Simulation summary

Within r²SCAN+rVV10, RbAgReBr<sub>6</sub> (space group P-31c, trigonal) is found to have an avg. Bader charge (Rb) of 0.86 e, an avg. Bader charge (Ag) of 0.54 e, an avg. Bader charge (Re) of 1.51 e and an avg. Bader charge (Br) of -0.48 e.